DFT results

compound  symmetry  functional  result
BaCo2In9  P6/mmm, No. 191  r2SCAN  B_0 64 GPa
Ba2CdPuS5  Cmc2_1, No. 36  r²SCAN+rVV10  electron effective mass 12.00 m₀
FeRh4ZnGa2  P4/mmm, No. 123  r2SCAN  orbital-resolved DOS at E_F for Fe 3d (eV⁻¹ per Fe atom) 0.20; orbital-resolved DOS at E_F for Rh 4d (eV⁻¹ per Rh atom) 0.16; orbital-resolved DOS at E_F for Zn 3d (eV⁻¹ per Zn atom) 0.009; orbital-resolved DOS at E_F for Ga 4s (eV⁻¹ per Ga atom) 0.021; orbital-resolved DOS at E_F for Ga 4p (eV⁻¹ per Ga atom) 0.090
TlYSi2O6  C2/c, No. 15  r²SCAN shifted to the HSE06 gap  direct optical absorption onset E_onset at 1 μm⁻¹ 5.50 eV; calculated absorption edge offset above E_g 0.08 eV; direct optical absorption onset E_onset at 10 μm⁻¹ 5.55 eV; α at 589 nm (direct transitions only) 0.00 per μm; theoretical maximum power conversion efficiency of a 0.5 μm thick solar cell from direct absorption 0.0 %
Hf3TiS8  R-3m, No. 166  r²SCAN+rVV10  distance between the nearest titanium and sulfur atoms 2.46 Å; distance between the nearest hafnium and sulfur atoms 2.53 Å
CaNiCoO(PO4)2  Pm, No. 6  r²SCAN+U  hole effective mass along the b axis 2.0 m₀
Ta3SBr7  Cm  r²SCAN+rVV10  average Ta Bader charge 1.59 e; average S Bader charge -0.92 e; average Br Bader charge -0.55 e
VPd6Te  P4/mmm, No. 123  r2SCAN  B_0 158 GPa
YAgGa2Al2  P-3m1, No. 164  r2SCAN  Y 4d orbital occupancy per atom 2.3; centre of gravity of the occupied Y 4d states with respect to the Fermi energy -2.79 eV; Ag 4d orbital occupancy per atom 9.7; centre of gravity of the occupied Ag 4d states with respect to the Fermi energy -6.00 eV; Ga 4s orbital occupancy per atom 1.1; centre of gravity of the occupied Ga 4s states with respect to the Fermi energy -7.18 eV
Ca3AgGa3Sn2  P-62m  r2SCAN  electronic DOS at the Fermi energy 0.22 per eV per atom
BeCdSn2As4  I-42m, No. 121  r²SCAN with spin–orbit coupling  SO split-off energy 0.32 eV; spin splitting ΔE_VB 1 meV; valence-band spin-splitting coefficient α 0.32 eV Å; spin-orbit-induced spin splitting in the conduction band 2 meV; conduction-band spin-splitting coefficient α 0.20 eV Å
La4PdTe3  Cmmm, No. 65  r²SCAN+rVV10  wavelength of the reflectance dip 650 nm; R_min at the reflectivity dip 19 %